DFT results

α-cristobalite SiO2(101) with 4.9 single silanols per nm², C atom (bonded to 3 H and C; one of 3 alike) of intact adsorbed Sc(MeCp)3, coverage 0.61 per nm²; PBEsol ΔSCF on r²SCAN+rVV10 geometries (remark: not checked against measurements; partly dissociated, with a bond stretched by over 18%); core-level C 1s binding-energy shift (relative to C bonded to 3 H and C in gaseous Sc(MeCp)3) -0.44 eV